Calculated properties

We ran ωB97M-V//ωB97X-D3(BJ) on the gas-phase ion-pair formation e⁻ + Si(CH2tBu)Cl3 → SiCl3⁻ + CH2tBu⁺ (rearranged) + e⁻ (remark: not checked against measurements) and found that its thermochemical threshold energy at 0 K is 7.28 eV. We ran CCSD(T)//ωB97X-D3(BJ) on the gas-phase dissociative electron attachment e⁻ + BH(OtBu) → BH + OtBu⁻ (remark: not checked against measurements) and found that its thermochemical threshold energy at 0 K is 3.18 eV. When the gas-phase dissociative electron attachment e⁻ + RuCpH(CO) → RuH(CO)⁻ + Cp is calculated with PBE0-D3(BJ)//ωB97X-D3(BJ) (remark: not checked against measurements; a ground state's spin is unsure), the thermochemical threshold energy at 0 K is 2.78 eV. We ran B2GP-PLYP-D3(BJ)//ωB97X-D3(BJ) on the gas-phase dissociative ionization e⁻ + MoCl(OMe) → Mo(OMe)⁺ + Cl + 2 e⁻ (remark: not checked against measurements) and found that its thermochemical threshold energy at 0 K is 11.40 eV. When the gas-phase dissociative ionization e⁻ + SnHBr → SnH⁺ + Br + 2 e⁻ is calculated with ωB97M-V//ωB97X-D3(BJ) (remark: not checked against measurements), the thermochemical threshold energy at 0 K is 10.50 eV. We ran r2SCAN-D4//ωB97X-D3(BJ) on electron-impact dissociative attachment of OsO<sub>2</sub>F<sub>2</sub> gas forming OsOF<sub>2</sub> and O⁻ (remark: not checked against measurements) and found that its thermochemical threshold energy at 0 K is 3.69 eV. We ran CCSD(T)//ωB97X-D3(BJ) on I-atom loss on electron ionization of gaseous AsO<sub>2</sub>I (products: AsO<sub>2</sub>⁺ + I + 2 e⁻) (remark: not checked against measurements) and found that its thermochemical threshold energy at 0 K is 12.22 eV. We ran ωB97M-V//ωB97X-D3(BJ) on the gas-phase dissociative electron attachment e⁻ + Ru(NH3) → Ru⁻ + NH3 (remark: not checked against measurements; a ground state's spin is unsure; an atom's spin-orbit lowering may be too small) and found that its thermochemical threshold energy at 0 K is -0.54 eV. When the gas-phase dissociative ionization e⁻ + BMe(NH2) → BMe⁺ + NH2 + 2 e⁻ is calculated with CCSD(T)//ωB97X-D3(BJ) (remark: not checked against measurements), the thermochemical threshold energy at 0 K is 13.30 eV. When the gas-phase dissociative ionization e⁻ + CH2SiMe3 → SiMe3 + CH2⁺ + 2 e⁻ (parent molecule: trimethylsilylmethyl radical) is calculated with CCSD(T)//ωB97X-D3(BJ) (remark: not checked against measurements), the thermochemical threshold energy at 0 K is 14.68 eV. We ran B2GP-PLYP-D3(BJ)//ωB97X-D3(BJ) on non-resonant production of the Sr⁺/F⁻ ion pair by electron impact on gaseous SrF (remark: not checked against measurements) and found that its thermochemical threshold energy at 0 K is 7.78 eV. We ran B2GP-PLYP-D3(BJ)//ωB97X-D3(BJ) on the gas-phase dissociative electron attachment e⁻ + CFBrI2 → CFI2 + Br⁻ (remark: not checked against measurements) and found that its thermochemical threshold energy at 0 K is -0.81 eV. When the gas-phase ion-pair formation e⁻ + GeCl3(OSiMe3) → GeCl3⁻ + OSiMe3⁺ (rearranged) + e⁻ is calculated with r2SCAN-D4//ωB97X-D3(BJ) (remark: not checked against measurements), the thermochemical threshold energy at 0 K is 6.57 eV. When the gas-phase ion-pair formation e⁻ + IrCp(C4H6) → Ir(C4H6)⁺ + Cp⁻ + e⁻ (ligand: butadiene) is calculated with PBE0-D3(BJ)//ωB97X-D3(BJ) (remark: not checked against measurements), the thermochemical threshold energy at 0 K is 9.98 eV. We ran r2SCAN-D4//ωB97X-D3(BJ) on the gas-phase dissociative electron attachment e⁻ + GaMe(NMe3) → Ga(NMe3) + CH3⁻ (remark: not checked against measurements) and found that its thermochemical threshold energy at 0 K is 2.55 eV. When the gas-phase dissociative electron attachment e⁻ + CBr3I → CBr2I⁻ + Br is calculated with r2SCAN-D4//ωB97X-D3(BJ) (remark: not checked against measurements), the thermochemical threshold energy at 0 K is -0.26 eV.